First-principles data

r²SCAN+rVV10 gives CeNa₂KCl₈ (P2/m) an electron mass parallel to the a-axis of 0.18 m_0.
DFT-r2SCAN gives CaS₃O₁₀ (P2₁/c) an electron m* at 15° relative to the a–b plane normal of 0.93 m_0, an effective electron mass in the b direction of 1.1 m_0 and a me* at 15° from a of 1.2 m_0.
r²SCAN+rVV10 predicts that CuLaBaTe₃ (Pnma) has an effective electron mass in the b direction of 0.33 m_0, a c-axis electron effective mass of 0.81 m_0 and an electron mass parallel to the a-axis of 0.84 m_0.
r²SCAN+rVV10 gives Bi₂Ba₅ (C2/c) a me* at 8° from a of 1.1 m_0, an effective electron mass in the b direction of 1.5 m_0 and an electron m* at 8° relative to the a–b plane normal of 2.1 m_0.